Au3NbTe4 (space group P-42m) / B3PW91 / calculated energy band gap 0.36 eV
Au4Pb (space group I4/m) / PBEsol / calculated energy band gap 0.00 eV
Tl2VSCl5 (space group I4mm) / HSE06 / calculated energy band gap 1.99 eV
CuAgCrO4 (space group I-4) / HSE06 / calculated energy band gap 1.56 eV